Within one-shot HSE06 on r2SCAN+rVV10 orbitals and geometries, a freestanding (001)-oriented HfO$_{2}$ thin film 6 cation layers thick, cut from the ferroelectric orthorhombic Pca2_1 phase (c as the polar axis, 1×2 supercell of area 52 Å², positive and negative faces capped with 2 OH⁻ and 2 H⁺ respectively, 1 Hf replaced by Ce in the cation layer nearest the negative face) (remark: the same calculation in r2SCAN+rVV10 missed its lab check; includes a lasting rearrangement of the host with the dopants in the middle) is found to have a segregation energy from the film's middle (negative if favorable) of -0.863 eV per Ce.